Calculated properties

Calculations on As in place of one Al atom 4.2 Å below the Al/Ru-terminated RuAl(110) surface with rev-vdW-DF2 yield a perpendicular height of arsenic measured from the outermost atoms of the clean surface of -4.22 Å, a displacement Δr of As from its nominal lattice site of 0.01 Å, a shortest d(As–Ru) of 2.53 Å, a shortest d(As–Al) of 3.05 Å, a Bader charge on As of 0.01 e and a maximum displacement of the host atoms of 0.08 Å.